Simulation summary

According to r2SCAN, Ca₂MgZn₂ [Immm] has a mean atomic volume of 25.0 Å^3/atom. At the r2SCAN level, a neutral missing zinc atom in MgZnSn₂O₆ [R3] shows a total magnetic moment difference (cell with one vacancy minus perfect cell) of 1.99 μB. At the HSE06+D3 level, CdSnAsP [I2₁2₁2₁] shows a calculated minimum vertical gap between the valence and conduction bands of 0.91 eV, a calculated fundamental gap including spin–orbit effects of 0.86 eV, a ρ of 5.43 g/cm3 and an energy relative to competing phases of 4 meV/atom. At the r2SCAN level, Fe₂Pd₅ [C2/c] shows a calculated band gap E_g of 0.00 eV. According to PBEsol, Hg4CdSe5 [I-4m2] has a shear modulus of 15 GPa and a modulus of elasticity in tension of 40 GPa. According to r2SCAN+U, Fe₂Ge₃O₈ [P4₃2₁2] has a net magnetization of 0.00 μB/atom. According to r2SCAN, the (1 0 1) facet of La₂C₂Se [C2/c] has a specific surface energy of 0.63 J m-2. At the r2SCAN level, Ca7Bi3N2 [Cmmm] shows a net magnetization of 0.00 μB/atom. According to r2SCAN, Cu2ZnSiSeS3 [P1] has a net magnetization of 0.00 μB/atom. At the r2SCAN level, EuPd₂Si₂ [I4/mmm] shows a net magnetization of 0.00 μB/atom. According to r2SCAN, HfTi [Cmcm] has a mean atomic volume of 19.9 Å^3/atom. At the the study of a defect (r2SCAN, against HSE06's band edges, with one trapped carrier's self-interaction removed) level, a magnesium dopant on a gallium site in monoclinic gallium sesquiselenide shows a formation energy of the defect with the Fermi level at mid-gap, under growth conditions that favour it of 0.33 eV and a mid-gap defect formation energy minimised over sites and allowed chemical potentials of 0.33 eV. At the r2SCAN level, Li₂In₂SiS₆ [Cc] shows a ρ of 3.13 g/cm3, an energy relative to competing phases of -9 meV/atom and a cohesive energy (E_coh) of 3.80 eV atom⁻¹. Measurements on it find a density of 3.203 g/cm³ (monoclinic, from X-ray cell). At the r2SCAN+U level, CoIn₁₁Mo₁₂O₄₈ [Cm] shows a shear modulus of 80 GPa and a modulus of elasticity in tension of 212 GPa. According to r2SCAN, MgGaO(BO3) [Pnma] has a K_0 of 164 GPa. At the r2SCAN level, inverse spinel Mg2TiO4 [Imma] shows a ρ of 3.56 g/cm3, an energy relative to competing phases of 26 meV/atom and a cohesive energy (E_coh) of 5.92 eV atom⁻¹. Measurements on Mg2TiO4 (spinel, Fd-3m) find a density of 3.53 g/cm³ (X-ray density).